{"formula": "β-Si3N4(0001) termination carrying 6.0 NH2 + 6.0 NH per nm²", "case": "C atom (in C12H29N3Ta; bonded to 2 H, N and C; one of 4 alike) of the adsorbed product of the step N-H* + Ta(NtBu)(NEt2)3 → N-Ta(NtBu)(NEt2)2* + HNEt2, surface coverage 0.67 nm⁻²", "xc": "HSE06 ΔSCF on r2SCAN+rVV10 geometries", "remark": "not checked against measurements; the product may have lower forms", "core-level C 1s binding-energy shift (relative to C bonded to 2 H, N and C in gaseous Ta(NtBu)(NEt2)3, a mean over 6 such atoms) [eV]": -0.82}
{"formula": "amorphous Ga-Zn oxide (Ga:Zn = 5:1)", "case": "O atom (neighbours Ga at 1.89 Å (which has 6 O), Ga at 1.89 Å (4 O), Ga at 1.94 Å (4 O)), defect-free, quenched sample 6, 1 eV broadening, energy scale calibrated to ZnO's measured peak", "xc": "r2SCAN with half a core hole", "remark": "not checked against measurements; a learned potential made the glass", "O K-edge XAS peak cross-section (1st of 4 peaks) [Mb]": 1.14, "absolute height of the 2nd of 4 peaks in the oxygen K-edge absorption spectrum [Mb]": 1.08, "O K-edge NEXAFS cross section at the 3rd of 4 maxima [Mb]": 0.91, "maximum cross-section of the 4th of 4 peaks in the O K-edge absorption spectrum [Mb]": 0.50}
{"formula": "iridium", "sg": "Fm-3m, cubic", "case": "Mn_Ir-N_i pair, 108-site cell, d_pair = 3.22 Å, 2 host neighbors in common, CN(N–Ir) = 4", "xc": "r²SCAN", "change in relaxation volume upon pair formation [Å³]": 0.2, "maximum host-atom displacement [Å]": 0.24, "Mn Bader charge [e]": 0.98, "d_min(Mn-Ir) [Å]": 2.70, "off-centre shift of manganese relative to its lattice site [Å]": 0.02, "N Bader charge [e]": -0.86}
{"formula": "inward migration of N at the NiAl(100) surface with Al termination", "case": "4.5 nitrogen adatoms per square nanometer (3 per cell), all left on the surface but the most weakly bound, which moves from its best surface site to its best buried site no deeper than 2.15 Å", "xc": "r2SCAN+rVV10 + harmonic transition-state theory on rescaled rev-vdW-DF2 geometries and vibrations", "remark": "not checked against measurements", "log₁₀ rate constant (s⁻¹) at 200 °C": -9.8, "log₁₀ rate constant (s⁻¹) at 300 °C": -5.9, "log₁₀ rate constant (s⁻¹) at 400 °C": -3.1}
{"formula": "gaseous IrO2", "case": "name: iridium dioxide", "xc": "binary-encounter-Bethe (BEB) theory on G0W0 levels//ωB97X-D3(BJ)", "remark": "not checked against measurements", "electron-impact TICS at 100 eV [Å²]": 8.43, "electron-impact TICS at 200 eV [Å²]": 7.15, "electron-impact TICS at 500 eV [Å²]": 4.45, "electron-impact TICS at 1000 eV [Å²]": 2.76}
{"formula": "molybdenum phosphide", "sg": "P-6m2, hexagonal", "case": "solute Mn atoms, chemical-potential range limited by precipitation of the pure elements or by vacancies forming spontaneously, without other compounds as competing phases", "xc": "r²SCAN", "remark": "not checked against measurements", "equilibrium interstitial diffusion activation energy Q in the Mo-rich limit, measured from its lowest-energy site [eV]": 4.35, "equilibrium interstitial diffusion activation energy Q in the P-rich limit, measured from its lowest-energy site [eV]": 5.76}
{"formula": "amorphous indium gallium zinc oxide with an atomic ratio of In:Ga:Zn = 2:1:3", "case": "O atom (bonded to 2 In and 1 Ga; 3.26 Å from the defect) at an O vacancy (charge 0; the missing O was bonded to 2 In, 1 Ga and 1 Zn; nearest metals In at 1.7 Å, Zn at 1.9 Å, Ga at 2.1 Å, In at 2.7 Å and Zn at 3.7 Å)", "xc": "LAK on r2SCAN geometries", "remark": "such values missed their lab check; a learned potential made the glass", "C_Q (e²qQ/h) of ¹⁷O [MHz]": 5.10}
{"formula": "Cu2Al3", "sg": "P-3m1", "case": "interstitial N, having pushed one Cu off its site", "xc": "r2SCAN + defect scattering theory", "remark": "not checked against measurements; less reliable, as a host atom has left its site", "direction-averaged residual resistivity per atomic percent in the dilute limit [μΩ cm per at.%]": 32.8, "dρ_0,a/dc (c → 0) [μΩ cm per at.%]": 30.1, "specific residual resistivity along the c axis (dilute limit) [μΩ cm per at.%]": 38.2}
{"formula": "bare Pt(111)", "case": "Co atom (in C12H9Co2O6; bonded to 4 C; one of 2 alike) of reacted dicobalt hexacarbonyl tert-butylacetylene (split into C12H9Co2O6 (on Pt) and H (on Pt)), coverage 0.94 per nm²", "xc": "r2SCAN+rVV10", "remark": "other products may be lower", "minimum bond distance r_min(Co–C) [Å]": 1.73, "longest Co-C bond distance [Å]": 1.97, "z − z(top heavy atom of the adsorbate-free surface) [Å]": 2.2}
{"formula": "amorphous oxide of Ga and Zn in the atomic ratio 2:1", "case": "Zn atom (with a share of the trapped electrons; neighbours O at 1.91 and 1.96 Å; nearest metal Ga at 2.32 Å; 1.83 Å from the defect) at an O vacancy holding one H (charge -1; as H on metal; the missing O was bonded to 2 Ga and 1 Zn; nearest metals Ga at 1.4 Å, Zn at 1.8 Å, Ga at 2.2 Å, Ga at 3.1 Å and Ga at 3.2 Å)", "xc": "LAK ΔSCF on r2SCAN geometries", "remark": "not checked against measurements; a learned potential made the glass; metals trap two of the electrons; without the cell's charged background, about 0.2 eV higher per unit of positive charge", "XPS chemical shift ΔE_b of the Zn 2p level relative to its mean in the defect-free film [eV]": 0.30}
{"formula": "α-cristobalite SiO2(101) slab with single (Q3) silanols at a coverage of 4.9 nm⁻²", "case": "Mn atom (in C3MnO3; bonded to 3 C, and to 2 O of the surface) of the adsorbed product of the step O-H* + Mn(MeCp)(CO)3 → O-Mn(CO)3* + MeCpH, surface coverage 0.61 nm⁻²", "xc": "r2SCAN+rVV10", "remark": "the product may have lower forms", "minimum bond distance r_min(Mn–C) [Å]": 1.75, "longest Mn-C bond distance [Å]": 1.77, "shortest Mn–O_surf bond distance [Å]": 1.82, "longest adsorbate–surface Mn–O bond [Å]": 2.35, "z − z(top heavy atom of the adsorbate-free surface) [Å]": 1.0}
{"formula": "the reaction AlH(Cp)* → Al(Cp)* + H* on Al/Ru-terminated RuAl(110)", "xc": "r2SCAN+rVV10//rev-vdW-DF2", "remark": "the same calculation in rev-vdW-DF2 missed its lab check; an adsorbate's ring lies on the surface, and has nearly left its metal; the slab's lower magnetic state isn't used; the top lies below the separated reactants or products", "activation barrier relative to the adsorbed reactant [eV]": 0.03}
{"formula": "ZB indium phosphide", "case": "Ga-on-P substitution, charge +3, spin 1/2, about Cs symmetry, nucleus: In with 4 P at 2.54 to 2.58 Å, 6.51 Å from the atom with the most spin, mean of 2 alike", "xc": "DD-PBE0 on HSE06 geometries", "remark": "this charge is never the stable one; the isotropic part lacks core polarization", "¹¹⁵In isotropic hyperfine constant [MHz]": 15.5, "¹¹⁵In anisotropic HF coupling A_aniso (A∥ = A_iso + 2A_aniso) [MHz]": 4.38}
{"formula": "an O vacancy holding one H in amorphous In-Sn oxide (In:Sn = 1:1)", "case": "mean over sites, Fermi level at the conduction band minimum, against ½O2 and ½H2", "xc": "r²SCAN", "remark": "a learned potential made the glass; not checked against measurements; some of its traps are shallow in r2SCAN, and may ionise in a larger cell; at some sites another trap is over 1 eV lower", "defect formation energy E^f[X^q] for q = -1 [eV]": 4.85}
{"formula": "amorphous In-Ga oxide (In:Ga = 1:1)", "case": "O atom (bonded to 2 In and 1 Ga; 2.14 Å from the defect) at interstitial H (charge -1; as a hydroxyl; nearest metals In at 2.4 Å, Ga at 2.6 Å, In at 2.8 Å, Ga at 3.1 Å and Ga at 3.3 Å)", "xc": "HSE06 on r2SCAN geometries", "remark": "such values missed their lab check; a learned potential made the glass; metals trap two of the electrons, and in HSE06 such forms are almost never as stable as charge +1", "C_Q (e²qQ/h) of ¹⁷O [MHz]": 5.08}
{"formula": "near-interface As vacancy in Al2O3/In0.5Ga0.5As(110)", "case": "at 7.1 Å into In0.5Ga0.5As off interface 1, the In0.5Ga0.5As (110) upper face bordering Al2O3, with bonds to 2 Ga and 2 In", "xc": "HSE", "remark": "one site in one model; one charge is only metastable; this method missed its lab check", "thermodynamic transition level ε(+1/-1) relative to the valence band maximum of amorphous Al2O3 [eV]": 4.63, "E_c − E(+1/-1), amorphous Al2O3 [eV]": 0.81}